DFT results

PBEsol ΔSCF on r2SCAN+rVV10 geometries gives a C atom (bonded to 3 H and C) of intact adsorbed EtOH on amorphous Si3N4 surface bearing 4.3 F nm⁻² and 4.3 NH nm⁻² (surface coverage 0.86 nm⁻²) (remark: its lab check passed, but had no case like this; one small patch, and a learned potential made the glass; the surface is metastable, as it has a lower form) a binding energy Eb of the carbon 1s level with respect to the vacuum level of the surface without adsorbates (calibrated to one measured line) of 290.72 eV.
RPBE predicts that an Ir adatom on the (210) surface of fcc Ir (larger supercell (180 sites), unreconstructed surface) (remark: not checked against measurements; this ideal face wouldn't be stable in equilibrium) has a formation energy E_f, bulk reference of -0.23 eV.
LAK on r2SCAN geometries predicts that an O atom (bonded to 1 In and 3 Zn; 2.83 Å from the defect) at an O vacancy holding two H (charge 0; as two H on metals; the missing O was bonded to 1 In and 3 Zn; nearest metals Zn at 1.9 Å, Zn at 2.0 Å, In at 2.1 Å, Zn at 2.7 Å and Zn at 2.9 Å) in amorphous In-Zn-O with In:Zn = 1:2 (remark: such values missed their lab check; a learned potential made the glass) has a C_Q(¹⁷O) of -1.62 MHz.
ωB97X-D3(BJ) predicts that ZrCl3I + HI → ZrCl2I2 + HCl (gas-phase protonolysis) has a distance between the Zr and Cl atoms of the reacting bond in the first reactant of 2.31 Å, a Mayer's bond order for the reacting zirconium-chlorine bond in the first-listed reactant of 1.13, a Hirshfeld charge q_Zr in reactant 1 of 0.56 e, an internuclear distance of the reacting H–I bond in the second reactant of 1.61 Å and a MBO(H–I) for the reacting bond in the second reactant of 0.99.
PBEsol on HSE06 geometries gives Al substituting for Si paired with a C-on-Si antisite in 4H-SiC (4H polytype, charge 0, spin 1/2, on the quasi-cubic site of Si and the quasi-cubic site of Si, about C1 symmetry, nucleus: C with 3 Si at 1.85 to 1.87 Å and 1 Al at 1.96 Å, 3.26 Å from the atom with the most spin) an isotropic ¹³C hyperfine coupling constant of 5.17 MHz, a dipolar ¹³C hyperfine coupling constant T (A∥ = a_iso + 2T) of 7.75 MHz and a Voronoi spin population of the atom of 0.073 electrons.
HSE06 gives Si on Hf's site next to W on Hf's site in HfZrO4 [Pc] (polar orthorhombic phase, Hf and Zr in alternate (001) planes, charge 0, spin 1, about C1 symmetry, nucleus: Zr with 7 O at 2.06 to 2.26 Å, 3.35 Å from the atom with the most spin) (remark: not checked against measurements) an e²qQ/h (⁹¹Zr) of -18.9 MHz and an asymmetry parameter η of 0.82.
PBEsol on r2SCAN geometries predicts that Cu diffusion by exchange with a vacancy in Ru2Al3 [I4/mmm] (occupying the Al lattice site, associated with a missing Al atom) (remark: the same calculation in r2SCAN missed its lab check; an upper bound) has a diffusion activation energy at constant vacancy concentration of 0.82 eV.
PW6B95-D3(BJ)//ωB97X-D3(BJ) predicts that the gas-phase ligand-exchange reaction GeH4 + TiCl4 → GeH3Cl + TiHCl3 (remark: not checked against measurements) has an enthalpy barrier at 298 K with respect to the free reactants on the singlet potential energy surface of 134.3 kJ/mol.
r²SCAN predicts that Li substituting for Al paired with H at an interstitial site in wurtzite AlN [P63mc] (charge +1, Cs symmetry, local vibrational mode: the only one, mainly a stretch of N-H) (remark: the ground state's spin is unsure) has a fraction of the mode's kinetic energy localized on the defect's H atom of 0.94, a fraction of the mode's kinetic energy on one N atom 1.02 Å from the defect H atom of 0.06 and an angle between the c axis and the displacement of the defect H atom of 6 °.
HSE06 ΔSCF on r2SCAN+rVV10 geometries predicts that a C atom (in C5H7O2; bonded to H and 2 C) of reacted acetylacetone (enol) (split into C5H7O2 (on La) and H (on O)) on bare hexagonal La2O3(0001) (coverage 0.83 per nm²) (remark: its lab check passed, but had no case like this; other products may be lower; a little less sure, as it converged slowly) has a binding energy Eb of the carbon 1s level with respect to the vacuum level of the surface without adsorbates (calibrated to one measured line) of 289.08 eV.
rev-vdW-DF2 predicts that an ordered monolayer of the phosphonic acid C8H19O3P (R-PO(OH)2 → RPO3H* + ½ H2, R = octyl) on adsorbate-free Rh(111) surface (Γ = 4.6 molecules nm⁻², 2/cell) (remark: this kind of calculation missed its lab check; such changes were mostly too negative) has a coating-induced work function change of -1.58 eV.
HSE06 gives Ca substituting for Ga paired with F substituting for N in wurtzite GaN [P63mc] (lowest formation energy configuration for each q) (remark: not checked against measurements) a lowest eigenvalue of the elastic dipole tensor in charge state -1, with the Fermi level at the VBM (positive for lattice expansion) of 11.3 eV, an intermediate principal value of the elastic dipole tensor (positive = expansive) for charge state -1, Fermi level at the VBM of 17.2 eV and a maximum eigenvalue of the elastic dipole tensor Pij for q = -1 and EF = E_VBM (positive = expansive) of 25.1 eV.
r2SCAN with semicore states gives an O atom (bonded to 4 Zn at 1.95 to 2.02 Å) (the higher in coupling of 2 such) in amorphous Ga-Zn oxide (Ga:Zn = 1:5) (defect-free, quenched sample 3) (remark: such values missed their lab check; a learned potential made the glass) a C_Q(¹⁷O) of 2.14 MHz.
HSE06 on r2SCAN geometries predicts that an In atom (bonded to 5 O; 3.15 Å from the defect) at interstitial H (charge +1; as a hydroxyl; nearest metals In at 2.4 Å, In at 2.6 Å, In at 2.7 Å, In at 2.8 Å and In at 3.1 Å) in amorphous indium gallium zinc oxide with an atomic ratio of In:Ga:Zn = 10:1:1 (remark: such values missed their lab check, which had only other elements; a learned potential made the glass) has an indium-115 quadrupolar coupling C_Q of -169 MHz.
one-shot HSE06 on r2SCAN+rVV10 orbitals and geometries gives a free-standing (011) slab of polar orthorhombic (Pca21) ZrO2 with 8 cation layers (polar axis ∥ c, double-sided H2O adsorption at 4 per 38 Å² per face) (remark: not checked against measurements; the bare film is only metastable; some molecules are loosely bound and turn easily; sensitive to the arrangement of H) an IE shift vs. bare film (from bulk Ev, avg. of both faces) of 0.09 eV.
r²SCAN predicts that Nb at the coincidence interface of Rh(111) with β-Si3N4(0001) (substituting for Rh 0.8 Å from the interface plane, one solute atom per 1.56 nm², matched at 25:3 surface cells, rotated by 30°, Si3N4 strained by 2% and 2%) (remark: not checked against measurements; an idealized interface, with no sites tried inside the Si3N4) has a segregation energy from substitutional solution in bulk rhodium (negative when the solute is bound) of -0.37 eV.
PBE0-D3(BJ)/SMD//B3LYP-D4 gives wet-etch cleavage of the Si-O bond of Si(CH2NH2)(OH)2-OSiH3 by HF2⁻ in water (cluster stand-in for a low-k film or silane monolayer) (3 added explicit waters, c(etchant) = 1 mol/L, along the associative path) (remark: this method missed its lab check) a ΔGRC relative to isolated reactants (T = 25 °C) of -24.5 kJ/mol, a relative Gibbs energy of TS1 (Si-F formation, 25 °C, separated reactants taken as zero) of 2.4 kJ/mol, a Gibbs free energy of the intermediate (adduct) relative to the separated reactants at 25 °C of -17.6 kJ/mol, a Gibbs energy of the Si–O cleavage transition state (TS2) at 25 °C measured from the reactants at infinite separation of 21.9 kJ/mol and a Gibbs free energy of the product complex relative to the separated reactants at 25 °C of -9.9 kJ/mol.
BEEF-vdW on rev-vdW-DF2 geometries predicts that an ordered monolayer of the phosphonic acid C8H19O3P (R-PO(OH)2 → RPO3H* + ½ H2, R = octyl) on bare Pt(111) (4.28 molecules per nm², 2 per cell) (remark: this kind of calculation missed its lab check; such changes were mostly too negative; includes a rearrangement of the surface) has a coating-induced work function change of -2.04 eV.
r²SCAN predicts that an O atom (bonded to 2 In, 1 Ga and 1 Zn; to 2 In and 1 Ga without the defect; 3.72 Å from the defect) at interstitial H (charge +1; as a hydroxyl; nearest metals Zn at 2.3 Å, Zn at 2.4 Å, Zn at 2.5 Å, Ga at 2.6 Å and In at 2.9 Å) in a-InGaZnO4 (cooling rate 3 K/ps) (remark: not checked against measurements; a learned potential made the glass; includes a lasting rearrangement of the glass; without the cell's charged background, about 0.2 eV higher per unit of positive charge; with the core hole its sign may differ) has a ΔEB(O 1s, initial state) with respect to the pristine-film O average of 0.16 eV and an initial-state O 1s core-level shift (CLS) from the same atom's binding energy in the pristine structure of 0.67 eV.
HSE06 on r2SCAN+rVV10 geometries predicts that antipolar orthorhombic (Pbca) Hf0.5Zr0.5O2 with Ti on 12.5% of the cation sites (clamped to the polar phase's (111) plane at 0% biaxial strain, in its own lowest orientation, one quasi-random Hf14Zr14Ti4O64 cell) (remark: not checked against measurements) has a calculated VBM–CBM gap (counting any defect levels) of 4.57 eV.
r²SCAN gives TiAl [P4/mmm] (L10 structure, in shear on (001) along [100], other stresses relaxed) (remark: run without spin, though a magnetic state lies lower at the highest stress) an interatomic distance of the most elongated Ti-Al neighbor pair at 0% applied shear strain of 2.842 Å, an interatomic distance of the most elongated Ti-Al neighbor pair at 1.4% applied shear strain of 2.862 Å, an interatomic distance of the most elongated Ti-Al neighbor pair at 3.5% applied shear strain of 2.895 Å, an interatomic distance of the most elongated Ti-Al neighbor pair at 7% applied shear strain of 2.956 Å, an interatomic distance of the most elongated Ti-Al neighbor pair at 10.5% applied shear strain of 3.025 Å and an interatomic distance of the most elongated Ti-Al neighbor pair at 14% applied shear strain of 3.102 Å.
r²SCAN predicts that interstitial N at the coincidence interface of Pnma NiSi(010) with Ta-terminated WC-type TaN(0001) (most stable site, one solute atom per 1.42 nm², matched at 5:19 surface cells, rotated by 7.4°, TaN strained by 3.5% and -3%) (remark: an idealized interface, with no sites tried inside the TaN) has an atomic volume of the N solute (Voronoi) of 10.6 Å³.
PBEsol gives a random distribution of Ge on the Al sublattice of RuAl [Pm-3m] (25.0 defects per 100 lattice sites, i.e. 50% of the Al sublattice) a ρ_calc of 9.42 g/cm3 and a volume dilatation referred to a perfect lattice of as many sites (uncertain by no less than 0.5 percentage points) of 0.8 %.
r²SCAN gives an ordered alloy with Mo on 1 of 16 W sites in W [Im-3m] (neutral W15Mo cell of symmetry Pm-3m, in tension along [100], other stresses relaxed) an energy relative to the unstrained structure at 15% tensile strain of 312.9 meV/atom, an energy relative to the unstrained structure at 17.5% tensile strain of 385.4 meV/atom and an energy relative to the unstrained structure at 20% tensile strain of 453.6 meV/atom.